formula	space group	system	method	result
ZrVP	Pnma	(001) surface, 11.7 Å film	DFT (PBEsol)	density of states within about 0.2 eV of the Fermi energy 0.745 states/eV per atom
2H-VS2	P63/mmc	-	PBE+D3(BJ)	density of states within about 0.2 eV of the Fermi energy 0.455 states/eV per atom; spin polarisation near the Fermi level -35.13 %; max. atomic spin moment m_s 0.715 μ_B
4H-Cu	P63/mmc	-	PW91	density of states within about 0.2 eV of the Fermi energy 0.301 states/eV per atom; Fermi-surface average of v_F 9.974 10⁵ m/s
GeBiTe2	R-3m	-	vdW-DF-cx	density of states within about 0.2 eV of the Fermi energy 0.486 states/eV per atom; Fermi-surface average of v_F 9.752 10⁵ m/s